Calculated properties

[r2SCAN] (112̄0)-oriented trigonal Ca₂₇SiC₂₆Se₉ surface [No. 156]: surface formation energy = 0.9 J/m^2
[rev-vdW-DF2] (101̄0)-oriented trigonal AlTe₂ surface [No. 164]: surface formation energy = 0.2 J/m^2
[r2SCAN+rVV10] (010)-oriented monoclinic BaSnSeS surface [No. 14]: surface formation energy = 0.4 J/m^2
[r2SCAN] (102)-oriented orthorhombic Ga₃₂As₈P₂₃N surface [No. 23]: surface formation energy = 1.0 J/m^2
[r2SCAN+rVV10] tetragonal tellurium dioxide (TeO₂) [No. 92], (103) surface: surface formation energy = 0.5 J/m^2
[r2SCAN] (101̄0)-oriented hexagonal Ni₃ZnGa₂ surface [No. 191], spin-restricted: surface formation energy = 1.6 J/m^2
[r2SCAN] (110)-oriented cubic Pt₃Al₇ surface [No. 229]: surface formation energy = 1.4 J/m^2
[r2SCAN] (001)-oriented tetragonal TiV₂Mn₂ surface [No. 139]: surface formation energy = 2.0 J/m^2
[r2SCAN] (210)-oriented cubic Lu₂RuAl surface [No. 225]: surface formation energy = 1.5 J/m^2
[r2SCAN+rVV10] (0001)-oriented rhombohedral LiNdSe₂ surface [No. 166], another termination (remark: may be polar): surface formation energy = 1.0 J/m^2
[r2SCAN+rVV10] Mg2Cd2OF6 [Fd-3m], (331) surface: surface formation energy = 1.1 J/m^2
[r2SCAN] (0001)-oriented hexagonal ScInSe₂ surface [No. 194] (remark: may be polar): surface formation energy = 0.5 J/m^2
[r2SCAN] (100)-oriented cubic Ca₄MgNi surface [No. 216], spin-restricted: surface formation energy = 0.7 J/m^2
[r2SCAN] (112̄0)-oriented rhombohedral LiZr₂N₃ surface [No. 160]: surface formation energy = 2.1 J/m^2
[r2SCAN] (101̄3)-oriented trigonal Pt₃CuSn₄ surface [No. 164]: surface formation energy = 1.1 J/m^2
[r2SCAN] (111)-oriented monoclinic SrMgSi₂O₆ surface [No. 15]: surface formation energy = 1.1 J/m^2
[r2SCAN] (110)-oriented tetragonal Ag₂MgGeSe₄ surface [No. 82]: surface formation energy = 0.5 J/m^2
[r2SCAN] (110)-oriented orthorhombic KC₂PO₄N₄H₆ surface [No. 43]: surface formation energy = 0.2 J/m^2
[r2SCAN] (411)-oriented cubic Si₃As₂H₆ surface [No. 217]: surface formation energy = 0.0 J/m^2
[r2SCAN] (202̄1)-oriented trigonal Sc₂SnO surface [No. 152]: surface formation energy = 1.1 J/m^2
[PBEsol] (112̄0)-oriented trigonal CoNiGa₂Ge surface [No. 156], spin-restricted: surface formation energy = 1.4 J/m^2
[r2SCAN] Mg5TeSe4 [I4/mmm], (112) surface: surface formation energy = 0.4 J/m^2
[r2SCAN] (010)-oriented orthorhombic ordered In₀.₂₅Al₀.₇₅N surface [No. 31]: surface formation energy = 2.0 J/m^2
[r2SCAN] (111)-oriented cubic Cs₃Ge₁₃Si₄ surface [No. 227]: surface formation energy = 0.3 J/m^2